At the PBEsol on HSE06 geometries level, an oxygen self-interstitial adjacent to titanium on the zirconium site in m-zirconium(IV) oxide (charge -1, spin 1/2, about C1 symmetry, nucleus: Zr with 8 O at 2.07 to 2.35 Å, 2.13 Å from the atom with the most spin) (remark: this charge is never the stable one; the isotropic part lacks core polarization) shows a ⁹¹Zr anisotropic hyperfine coupling constant b (A∥ = a + 2b) of 0.33 MHz.
At the DD-PBE0 on HSE06 geometries level, tungsten on the hafnium site adjacent to silicon on the hafnium site in hafnium zirconate (HfZrO₄) [Pc] (polar orthorhombic phase, Hf and Zr in alternate (001) planes, charge +1, spin 1/2, about C1 symmetry, nucleus: Zr with 7 O at 2.05 to 2.26 Å, 3.38 Å from the atom with the most spin) (remark: hardly checked against measurements for such a metal; the isotropic part lacks core polarization) shows a ⁹¹Zr anisotropic hyperfine coupling constant b (A∥ = a + 2b) of 0.73 MHz.